At the r²SCAN molecular dynamics level, the recoil ejection of TiO from the surface of initially bare TiN(100), then modified (N replaced by 2 O: 2.8 per nm²) (kick along the outward normal to the group TiO as a whole, which has 3 Ti-N and 2 Ti-O bonds to the surface and whose Ti lies 1.64 Å below the highest atom, 0.71 nm² cell at 0 K, one trajectory after a recoil of 6.981 eV) shows an outward normal displacement Δz of TiO at 13.03 fs of 0.580 Å, an outward normal displacement Δz of TiO at 24.05 fs of 1.02 Å, an outward normal displacement Δz of TiO at 40.03 fs of 1.53 Å, an outward normal displacement Δz of TiO at 59.68 fs of 2.02 Å, an outward normal displacement Δz of TiO at 84.94 fs of 2.51 Å and an outward normal displacement Δz of TiO at 115.82 fs of 3.01 Å.